With DFT (r2SCAN), we obtain for antiperovskite Sr3GeO in Pnma a density of 4.53 g/cm³, an energy above competing phases of -17 meV/atom and a cohesive energy of 4.02 eV/atom. Calculations on rhombohedral RaSn(BO3)2 in R-3 with r2SCAN+rVV10 yield a density of 5.82 g/cm³, an energy above competing phases of -21 meV/atom and a cohesive energy of 6.11 eV/atom.